Compound  Space group  Case  Functional  Remark  Defect formation energy E^f for a mid-gap Fermi level [eV]
C19H9F6O3P  R-3c  Cl_F center, host decomposition products as atomic reservoirs  r2SCAN+rVV10 with HSE06 band edges  -  0.64
Sn2(SO4)3  P-1  interstitial H, in the growth that favours it most  r2SCAN+rVV10 with HSE06 band edges  further charges may be stable  1.10